At the HSE06@PBE level, a sheet of Sn2SeTe (remark: doubtful: the k-points may have missed a band edge, or a crossing of bands) shows a theoretical band-gap energy of 1.16 eV.
According to optB88-vdW, Mn3FeSi4 (space group No. 146) has a DOS within ~0.2 eV of E_F of 0.757 states/eV per atom, a spin polarisation of the electronic states near the Fermi level of -44.66 % and a largest on-site spin moment of 0.779 Bohr magnetons.
According to PBE, a sheet of InGaSSe (remark: doubtful) has an electron affinity χ of 4.61 eV.
According to TPSS, CaMg2Bi2 (space group No. 164) has an electron effective mass of 0.05 m0.
At the PBE level, cubic perovskite BaTiO3 (+0.8% biaxial strain in the (110) plane) shows a strain energy E_s of 1.674 meV per atom and a ⟨σ_∥⟩ (tension positive) of 2.728 GPa.
At the HSE06 level, RbLiGe2Cl6 (space group No. 123) (at 3 GPa) shows a theoretical lowest direct bandgap of 0.736 eV.
According to revPBE, TaCu (space group No. 221) has a formation energy per atom of 0.20 eV atom⁻¹.
At the RPBE level, SrN2 (space group No. 139) shows a formation energy per atom of -0.56 eV atom⁻¹.